Simulation summary

When niobium in Fddd is calculated with hybrid DFT (HSE06), the density of states within about 0.2 eV of the Fermi level is 0.899 states/eV per atom and the mean Fermi velocity is 6.392 10⁵ m/s.

We ran hybrid DFT (HSE06) on SnC2N4 in Pn-3m and found that its density is 1.715 g/cm³, its mean distance to the nearest neighbour is 1.307 Å, its lattice constant a is 7.275 Å and its mean distance from the Sn site to its 4 nearest neighbours is 1.950 Å.

We ran DFT-PBEsol on AlGa₃PAsSb₂ in Pm and found that its formation energy is -0.20 eV/atom.

When D022 vanadium trialuminide in I4/mmm (+2.25% shear strain between [100] and [001]) is calculated with DFT-PBEsol (remark: without LO-TO splitting), the highest zone-center phonon is 392 cm-1.

When LaPbSbO₆ in P312 is calculated with LMBJ, the electron effective mass is 0.93 m_e.

We ran hybrid DFT (HSE06) on Ag₄ZnCuAl₂ in Cmmm (on the lattice of Pd4ZnCuAl2) and found that its density of states within about 0.2 eV of the Fermi level is 0.190 states/eV per atom.

We ran hybrid DFT (HSE06) on Ag₂Li₂SrP₂ in R3̄m (on the lattice of Na2Li2SrP2) and found that its computed smallest direct gap is 0.650 eV.

When Ba₄Cl₃FAt₄ in I4̄2m is calculated with PET-MAD-S 1.6+D3(BJ) (machine-learned potential), the volume is 35.9 Å³/atom.